Computed values

tetragonal BiGd2O2 [I4/mmm, #139], (100) surface plane, 3.9-Å-thick slab by r²SCAN => calculated energy gap 0.00 eV
monoclinic GeS4Se6Sn4 [Cm, #8], 2D sheet, 1L nanosheet by DFT-LDA => electron affinity 5.70 eV
tetragonal Al2BaSn2 [I4/mmm, #139] by GGA-PBEsol => volume 26.9 A^3/atom
tetragonal AgBa2CoN [P4/mmm, #123], substitutional Zn on the Co site, site fraction 1/6 by GGA-PBEsol => N(E) within ~0.4 eV of EF 0.498 states/eV per atom
orthorhombic NiSc6Zn5 [Cmmm, #65], neutral Zn on the Sc site (next to 1 Ni, 6 Sc and 7 Zn), 36-atom supercell by vdW-DF => N(E) within ~0.4 eV of EF 0.778 states/eV per atom
monoclinic Nb2Ru5Ti3 [P2/m, #10], (110) surface plane, 11.2-Å-thick slab by GGA-PBEsol => calculated energy gap 0.00 eV
monoclinic Au2Ga2MgSr [C2/m, #12] by DFT-LDA => calculated energy gap 0.00 eV
tetragonal GeLa2Pt4Si3 [P-4m2, #115] by r²SCAN => lattice parameter a 4.335 Å, unit-cell parameter c 9.879 Å
AlLa3Mg, (001) thin film, thickness ≈ 11 Å, indexed as {110} in the underlying tetragonal cell by GGA-PBEsol => lattice parameter a 5.447 Å, unit-cell edge length b 19.55 Å, mean nearest-neighbour distance 3.219 Å, vertical distance between the top and bottom atoms 8.834 Å
Ta2NbRu4Co5 [Pm], neutral Ru vacancy (next to 6 Co, 1 Nb, 2 Ru and 3 Ta), 24-atom cell by MVS => N(E) within ~0.4 eV of EF 1.161 states/eV per atom
monoclinic HfPtS3Se [Pm, #6], 2D sheet, 1L nanosheet by DFT-LDA => heat of formation -0.97 eV atom⁻¹
monoclinic O4TaTi [P21/c, #14], (001) surface plane, 10.1-Å-thick slab by GGA-PBEsol (remark: doubtful) => surface energy per unit area 1.29 J/m2
tetragonal CaSbSr [I4/mmm, #139], (100) surface plane, 4.8-Å-thick slab by MACE-MPA-0 (machine-learned potential) => surface energy per unit area 0.42 J/m2
C40 CrSi2 [P6222], Pb substituting for Si, 1 in 18 by DD-r²SCANH => calculated largest gap near EF 0.671 eV, calculated gap between the highest occupied and lowest unoccupied levels 0.671 eV [measured: undoped CrSi2 (C40, P6222): band gap = 0.35 eV (single crystal)]
hexagonal GeRh2SiZn4 [P-6m2, #187], (11-20) surface plane, 8.1-Å-thick slab by r²SCAN+SOC => WF 4.75 eV
tetragonal Br2Cl4K2Mn [I4/mmm, #139] by PET-OMat-S (machine-learned potential) => heat of formation -1.50 eV atom⁻¹